Calculated properties

Calculations on a Sc2RuCo(110) slab in Fm-3m (4.4 Å film) with r²SCAN yield a magnetic moment of 0.4 μB/atom.
With PBEsol, we obtain for a Ti4MnBi2(101) slab in I4/mcm (8.9 Å film) a magnetic moment of 0.0 μB/atom.